Simulation summary

With LAK on r²SCAN geometries, we obtain for a Zn atom (bonded to 4 O; 3.92 Å from the defect) at an O vacancy (charge 0; the missing O was bonded to 4 Zn; nearest metals Zn at 1.6 Å, Zn at 1.8 Å, Zn at 1.9 Å, Zn at 2.1 Å and Zn at 3.5 Å) in a-InZnO (In:Zn = 1:3) (remark: such values missed their lab check; a learned potential made the glass) a ⁶⁷Zn C_Q of 26.4 MHz.
With r2SCAN meta-GGA, we obtain for a Zn atom (bonded to 5 O at 1.94 to 2.32 Å) in a-GaZnO (Ga:Zn = 1:5) (defect-free, quenched sample 3) (remark: such values missed their lab check; a learned potential made the glass) a ⁶⁷Zn C_Q of -20.2 MHz and a quadrupole asymmetry parameter η of 0.00.
Calculations on a Zn atom (bonded to 4 O; 3.81 Å from the defect) at an O vacancy holding one H (charge +1; as H on metal; the missing O was bonded to 4 Zn; nearest metals Zn at 1.7 Å, Zn at 2.0 Å, Zn at 2.2 Å, Zn at 2.7 Å and Zn at 3.2 Å) in a-GaZnO (Ga:Zn = 1:2) with r2SCAN meta-GGA (remark: such values missed their lab check; a learned potential made the glass) yield a ⁶⁷Zn C_Q of 29.0 MHz and a quadrupole asymmetry parameter η of 0.76.
With r2SCAN meta-GGA, we obtain for a Zn atom (bonded to 4 O at 1.93 to 1.99 Å) in a-InZnO (In:Zn = 1:5) (defect-free, quenched sample 3) (remark: such values missed their lab check; a learned potential made the glass) a ⁶⁷Zn C_Q of -13.5 MHz and a quadrupole asymmetry parameter η of 0.14.